Simulation summary

1. NaAuTe (P21/m): HSE06 with spin-orbit coupling calculated band gap 1.87 eV